Task: estimate the r²SCAN+rVV10 with HSE06 band edges result for SrO(100) (Fm3̄m) on top of Cs₂O(0001) (R3̄m).
Answer: valence band discontinuity ΔE_v (positive if higher in SrO) -2.49 eV and conduction band discontinuity ΔE_c (positive if higher in SrO) 0.0202 eV

Task: estimate the r²SCAN+rVV10 with HSE06 band edges result for monolayer WSSe (Se side down) on In(101) (remark: this method failed a lab check: a barrier's change between two contacts, against spectra).
Answer: n-type barrier height 0.677 eV and p-type barrier height 1.25 eV

Q: What does r²SCAN+rVV10 give for Fm-3m Li3Sb(110) on Fd-3m Si(110)?
A: The work of separation W_sep is 1.45 J/m^2, the shortest interatomic distance across the interface is 2.52 Å and the interface dipole is -0.997 eV.

Task: estimate the r²SCAN+rVV10 result for Ga₂O₃(101̄1) (R3̄c) with an AlF₃(011̄2) (R3̄c) overlayer, fit 2.
Answer: work of separation W_sep 1.46 J/m^2, shortest interatomic distance across the interface 1.87 Å and interface dipole 2.18 eV

Task: estimate the HSE06+SOC result for an Al₀.₁₈₇₅Ga₀.₈₁₂₅P₀.₈₇₅Sb₀.₁₂₅/GaAs heterostructure, (001) orientation, at the in-plane lattice constant of GaAs.
Answer: conduction band discontinuity ΔE_c (positive if higher in GaAs) -0.0861 eV, valence band discontinuity ΔE_v (positive if higher in Al₀.₁₈₇₅Ga₀.₈₁₂₅P₀.₈₇₅Sb₀.₁₂₅) -0.185 eV, computed band gap E_g of Al₀.₁₈₇₅Ga₀.₈₁₂₅P₀.₈₇₅Sb₀.₁₂₅ 1.58 eV and computed band gap E_g of GaAs 1.30 eV

Q: What does r²SCAN+rVV10 give for Sr₄As₂O(101) (I4/mmm) with a TlAgTe(001) (Pnma) overlayer?
A: The work of separation W_sep is 1.16 J/m^2, the shortest interatomic distance across the interface is 2.47 Å and the interface dipole is 1.50 eV.

Q: What does r²SCAN+rVV10 with HSE06 band edges give for KTaO₃(100) (Pm3̄m) on top of BaTiO₃(100) (P4mm)?
A: The valence band discontinuity ΔE_v (positive if higher in KTaO₃) is -0.809 eV and the conduction band discontinuity ΔE_c (positive if higher in KTaO₃) is -0.664 eV.

Q: What does HSE06+SOC give for an In₀.₀₆₂₅Al₀.₄₃₇₅Ga₀.₅N/AlN heterostructure, (0001) orientation, at the in-plane lattice constant of AlN?
A: The conduction band discontinuity ΔE_c (positive if higher in AlN) is 1.13 eV, the computed band gap E_g of In₀.₀₆₂₅Al₀.₄₃₇₅Ga₀.₅N is 3.94 eV and the computed band gap E_g of AlN is 5.64 eV.

Task: estimate the r²SCAN+rVV10 result for BaZrO₃(100) (Pm3̄m) with a HoTe(100) (Fm3̄m) overlayer, fit 2 (remark: this method failed a lab check: work of separation).
Answer: work of separation W_sep 0.577 J/m^2

Task: estimate the r²SCAN+rVV10 result for SiC(110) (F4̄3m) with a CaO(100) (Fm3̄m) overlayer.
Answer: work of separation W_sep 1.21 J/m^2, shortest interatomic distance across the interface 1.69 Å and interface dipole -2.92 eV

Q: What does r²SCAN+rVV10 with HSE06 band edges give for MgO(100) (Fm3̄m) covered by CuAl₂(101) (I4/mcm) (remark: this method failed a lab check: a barrier's change between two metals on one substrate)?
A: The n-type barrier height is 2.65 eV and the p-type barrier height is 4.05 eV.

Q: What does HSE06+SOC give for GaAs0.0625P0.3125Sb0.625/AlP on In0.018Ga0.982As(110)?
A: The conduction band discontinuity ΔE_c (positive if higher in AlP) is -0.158 eV, the valence band discontinuity ΔE_v (positive if higher in GaAs₀.₀₆₂₅P₀.₃₁₂₅Sb₀.₆₂₅) is 1.57 eV, the computed band gap E_g of GaAs₀.₀₆₂₅P₀.₃₁₂₅Sb₀.₆₂₅ is 0.625 eV and the computed band gap E_g of AlP is 2.04 eV.

Q: What does r²SCAN+rVV10 give for Pm-3m ScRh3(110) on Pmc21 AlGaN2(100) [wurtzite (11-20)] (remark: this method failed a lab check: work of separation)?
A: The work of separation W_sep is 2.52 J/m^2.

Q: What does r²SCAN with hybrid band edges give for Ba₀.₆Nd₀.₄O₁.₂ in contact with 4H-SiC (remark: a learned potential made the glass; this method failed a lab check: barrier for electrons; 4f levels left out)?
A: The ΔE_c (Ba₀.₆Nd₀.₄O₁.₂ relative to 4H-SiC) is -0.0710 eV.

Q: What does r²SCAN+rVV10 give for CaSnO₃(0001) (R3̄) with a SnO₂(101) (P4₂/mnm) overlayer?
A: The work of separation W_sep is 0.818 J/m^2, the shortest interatomic distance across the interface is 2.38 Å and the interface dipole is 1.79 eV.

Q: What does HSE06 give for CdHg₃O₁₆PbSn₃Zn₄ (space group P1) (carriers: electrons)?
A: The smallest HSE06 direct gap between the first and second conduction bands near the band edge (up to 5 eV) is 2.68 eV.

Q: What does r²SCAN+rVV10 with HSE06 band edges give for HfO₂(111̄) (P2₁/c) on top of RuTe₂(100) (Pa3̄)?
A: The valence band discontinuity ΔE_v (positive if higher in HfO₂) is -2.36 eV and the conduction band discontinuity ΔE_c (positive if higher in HfO₂) is 2.61 eV.

Task: estimate the r²SCAN result for Al₃Hf₈Y (space group P4/mmm).
Answer: G-modulus 59 GPa and Young's modulus (Y) 148 GPa

Task: estimate the r²SCAN+rVV10 result for MoO3 on PdS2 (remark: unreliable, as it has next to no gap).
Answer: interlayer binding energy 11.7 meV/Å^2, interlayer distance d 2.85 Å and interface dipole 1.19 eV

Q: What does r²SCAN give for Ba₃O₄Sr(110) (space group Pm3̄m)?
A: The γ_surf is 0.62 J/m^2.

Task: estimate the r²SCAN+rVV10 result for AlSb(100) (F4̄3m) with a WSi₂(001) (I4/mmm) overlayer, fit 2 (remark: this method failed a lab check: work of separation).
Answer: work of separation W_sep 2.01 J/m^2

Task: estimate the r²SCAN+rVV10 result for the AlTe homobilayer.
Answer: normal stiffness 34.5 GPa/nm, interlayer shear stiffness 9.44 GPa/nm and interlayer gap d_gap (nucleus to nucleus) 3.62 Å

Q: What does HSE06 with r²SCAN's spin-orbit shift give for 1L-PtSeS/1L-PtSeTe?
A: The computed band gap E_g of PtSeTe is 1.13 eV and the computed band gap E_g of PtSeS is 2.11 eV.

Task: estimate the r²SCAN with HSE06's edges result for CsLaO₂ (space group R3̄m) (partner: Al(001)).
Answer: electron Schottky barrier height Φ_Bn at the interface with Al(001) from r2SCAN with HSE06 band edges 0.54 eV and hole Schottky barrier at the interface with aluminum (001) from r2SCAN using HSE06 band edges 3.44 eV

Q: What does r²SCAN+rVV10 with HSE06 band edges give for Fm-3m MgO(100) on P42/ncm AuI(001)?
A: The valence band discontinuity ΔE_v (positive if higher in MgO) is -1.45 eV and the conduction band discontinuity ΔE_c (positive if higher in MgO) is 3.15 eV.

Q: What does r²SCAN+rVV10 with HSE06 band edges give for Sr₂PdO₃(001) (Immm) on top of Ac₂O₃(0001) (P3̄m1)?
A: The valence band discontinuity ΔE_v (positive if higher in Sr₂PdO₃) is 0.175 eV and the conduction band discontinuity ΔE_c (positive if higher in Sr₂PdO₃) is -2.68 eV.

Task: estimate the r²SCAN+rVV10 result for HfZrO₄(001) (P2₁) [ferroelectric hafnia (100)] with a BiVO₄(010) (C2/c) overlayer.
Answer: work of separation W_sep 2.33 J/m^2, shortest interatomic distance across the interface 2.23 Å and interface dipole -0.152 eV

Q: What does r²SCAN+rVV10 with HSE06 band edges give for ZrO₂(110) (Fm3̄m) on top of GdTaO₄(001) (P2/c) (remark: 4f levels left out)?
A: The valence band discontinuity ΔE_v (positive if higher in ZrO₂) is 0.775 eV and the conduction band discontinuity ΔE_c (positive if higher in ZrO₂) is 0.168 eV.

Q: What does r²SCAN+rVV10 give for P42/nmc ZrO2(100) on F-43m InP(110)?
A: The work of separation W_sep is 0.698 J/m^2, the shortest interatomic distance across the interface is 2.03 Å and the interface dipole is -2.03 eV.

Q: What does r²SCAN+rVV10 give for GaSe(0001) (P6̄m2) with a CaF₂(111) (Fm3̄m) overlayer?
A: The work of separation W_sep is 0.312 J/m^2, the shortest interatomic distance across the interface is 3.36 Å and the interface dipole is 0.374 eV.

Task: estimate the dielectric-dependent PBE0 result for Ti₂Y₂O₇ in contact with 4H-SiC (remark: a learned potential made the glass).
Answer: computed E_g (insulator) 5.22 eV

Q: What does r²SCAN+rVV10 give for monolayer ZrS2 on As(0001)?
A: The work per unit area to rigidly separate the interface is 0.387 J/m^2, the monolayer–substrate separation is 2.80 Å, the work function Φ of the contact is 4.29 eV and the vacuum level change (sheet-covered minus bare surface) is 1.00 eV.